Computed values

α-cristobalite SiO2(101) with a single-silanol density of 4.9 nm⁻², band of the bend of OH bonded to Si (mixed with the Si-O stretch of OH bonded to Si; the 3rd highest in wavenumber of 3 such; 2 modes per cell) at the reacting site after the step O-H* + Si(nPr)(OMe)3 → O-Si(OMe)3* + C3H8, 1.6 nm² surface cell; rev-vdW-DF2 (remark: such values missed their lab check in r2SCAN+rVV10; the product may have lower forms); ω_harm (intensity-weighted mean) 890 cm⁻¹
clean Cu2O(111), S atom (bonded to H and C, and to Cu of the surface) of intact adsorbed EtSH, 0.81 nm⁻² coverage; HSE06 ΔSCF on r2SCAN+rVV10 geometries (remark: not checked against measurements; another termination may be more stable; the surface is metastable, as it has a lower form; less sure, as electrons probably drifted into a level that the hole pulls down); S 2p3/2 XPS chemical shift with respect to gaseous ethanethiol (S bonded to H and C) 0.34 eV
elementary step CF3* + * → CF2* + F* on Pt(111); rev-vdW-DF2 (remark: this method missed its lab check); intrinsic activation energy of the surface step, from the adsorbed reactant 0.82 eV
In substituting for one Si atom at a depth of 1.9 Å in Co/Si-terminated CoSi2(110); r2SCAN+rVV10 on rescaled rev-vdW-DF2 geometries (remark: the same calculation in rev-vdW-DF2 missed its lab check on pure metals); ΔE for host + InH3(g) → host with In in place of one Si + 3/2 H2(g) + Si(s) 0.02 eV; E_seg (vs. equivalent site 3.8 Å deep, negative when this site is preferred) 0.02 eV
4H-SiC [P6_3mc], Sc–P defect pair (ScSi–PSi), most stable geometry for each charge state; DD-r2SCAN (remark: not checked against measurements); (+/0) charge transition level above the VBM 0.34 eV; shift per unit pressure of the (+1/0) defect level measured from the valence band edge, ET − EV 3 meV/GPa; pressure coefficient of EC − ε(+1/0) 0 meV/GPa
CH2CHCHC* → CHCHCHC* + H* on the Mo/Si-terminated (110) surface of tetragonal MoSi2; rev-vdW-DF2 (remark: this method missed its lab check); intrinsic activation energy of the surface step, from the adsorbed reactant 0.71 eV
V_O with added S near the a-HfO2/a-InGaZn4O7 interface, z = 0.2 Å into amorphous HfO2, with z = 0 at interface 1; TASK (remark: one site in one model; a metastable level in HSE06; the defect moves or rebonds away from this site; includes a wider rearrangement of the stack; its depth differs with its charge; the same calculation in HSE06 missed its lab check); Fermi level above the amorphous InGaZn4O7 VBM at which charge states +4 and +3 have equal formation energy 2.11 eV
Si3H8 adsorbate on delta-Ni2Si(100) indexed with b < a < c, Ni termination, precovered with Cl at 5.7 nm⁻², supercell area of 1.05 nm²; rev-vdW-DF2 (remark: an adsorbed state may be short-lived; it may split as it lands); net Bader charge of the adsorbate 0.17 e; ΔΦ_ads -0.45 eV; upper end of the adsorbate's harmonic vibrational spectrum 2172 cm⁻¹
an extra P atom in amorphous WSi2, relaxed from the largest voids, mean over sites; RPBE on r2SCAN geometries (remark: the same calculation in r2SCAN missed its lab check; a learned potential made the glass; single hops understate the barrier to diffusion); min Em (single hop) 1.03 eV; dissolution energy at the saddle point of the lowest-barrier hop, relative to bulk P 1.25 eV
planar-constrained hexagonal h-GaN with 8.33% of the cations replaced by Ca and 8.33% by Hf, epitaxially strained to the (0001) plane of the wurtzite phase at +2% biaxial strain, single Ga40Ca4Hf4N48 SQS; r2SCAN+rVV10; mean qB(Ga) 1.68 e; mean qB(Ca) 1.41 e; mean qB(Hf) 2.37 e; mean qB(N) -1.71 e
cleavage of AlH3* into AlH2* + H* on a D0₂₃ ZrAl3(110) slab terminated by Al; rev-vdW-DF2 (remark: this method missed its lab check); intrinsic activation energy of the surface step, from the adsorbed reactant 0.35 eV; apparent activation energy relative to the gas-phase reactant -1.84 eV
reaction AlH(EtCp)* → AlH* + (EtCp)* on Al-terminated Ni2Al3(10-11); harmonic transition-state theory on optB88-vdW//rev-vdW-DF2 (remark: the same calculation in rev-vdW-DF2 missed its lab check on barriers); log10(kf/s⁻¹) at 200 °C 9.1; log10(kf/s⁻¹) at 300 °C 9.7; log10(kf/s⁻¹) at 400 °C 10.1; log10(k_rev/s⁻¹) at 300 °C, per site at unit coverages 3.0